Calculated properties

When tetragonal Y₃PdZn₂ (P4/mmm) (under uniaxial strain of +2.4% in the [001] direction) is calculated with DFT-r2SCAN, the density of states within about 0.2 eV of the Fermi level is 0.652 states/eV per atom, the energy relative to the unstrained cell is 2.939 meV/atom and the uniaxial stress, positive in tension is 1.848 GPa.

When Mo2CrRuN4 (P-3m1) (P-3m1 order with 9% unlike pairs) is calculated with DFT-PBEsol, the density of states within about 0.4 eV of the Fermi level is 0.680 states/eV per atom and the energy relative to the P-3m1 order with 18% unlike pairs is 83.30 meV/atom.

We ran DFT-r2SCAN on Ti2Cu3Ni (Cmmm) and found that its density of states within about 0.2 eV of the Fermi level is 1.034 states/eV per atom, its shear modulus (Hill average) is 37.85 GPa, its Young's modulus (Hill average) is 104.6 GPa, its Poisson's ratio (Hill average) is 0.382, its longitudinal speed of sound in a polycrystal is 5.186 km/s and its transverse speed of sound in a polycrystal is 2.264 km/s.

When trigonal Cd₆SSeTe₄ (P3m1) is calculated with DFT-r2SCAN, the calculated smallest direct gap is 0.688 eV.

When hexagonal Fe₃Ir (P6₃/mmc) (under biaxial strain of -1.5% in the (0001) plane) is calculated with DFT-PBEsol, the volume is 11 Å³/atom.

When trigonal Mg₃Cd₃Se₂Te₄ (P3m1) is calculated with DFT-PBEsol, the bulk modulus is 41 GPa.

When triclinic Zr₃CrSi₄C₈ (P1) is calculated with optB88-vdW (remark: doubtful: it includes the strain energy of another functional's geometry), the formation energy is 0.0 eV/atom.

When trigonal BaSrRh₂O₆ (P3m1) is calculated with DFT-r2SCAN, the lattice constant a is 5.671 Å, the lattice constant c is 5.030 Å, the density is 6.244 g/cm³, the mean distance to the nearest neighbour is 2.138 Å, the shortest distance from Rh to its first shell of neighbours is 1.994 Å and the longest distance from Rh to its first shell of neighbours is 2.022 Å.